When Co at the (20-21)[1-210] symmetric tilt grain boundary in hcp Ru (substituting for Ru, 4.18 solute atoms per nm²) is calculated with r2SCAN, the minimum Co-Ru distance is 2.32 angstrom, the nearest-neighbor Co-Co distance (shortest) is 2.70 angstrom, the Bader charge of the Co solute is 0.17 e and the Δδ_n (normal expansion, relative to clean GB) is -0.08 angstrom.